First-principles data

| compound | system | theory | remark | average bond length of H2O coordinated to 1 cation on the negatively polarized surface [angstrom] | mean Bader charge on H2O bonded to 1 cation at the negative polar face [e] |
|---|---|---|---|---|---|
| freestanding (011)-oriented Hf0.5Zr0.5O2 thin film 8 cation layers thick, cut from the ferroelectric orthorhombic Pca2_1 phase | polar axis: c, ordering: alternate Hf and Zr planes, adsorbate loading per face: 3 HCl per 37 Å² | r2SCAN+rVV10 | not checked against measurements; it may have no barrier to the lower form; only metastable | 2.25 | 0.03 |